c-Si, N–C defect pair (N_Si–Cᵢ), charge -1, C1 symmetry, local vibrational mode: the highest of 5 by RPBE at r²SCAN's lattice → harmonic wavenumber for a supercell of 64 lattice sites with single-k-point sampling 832 cm-1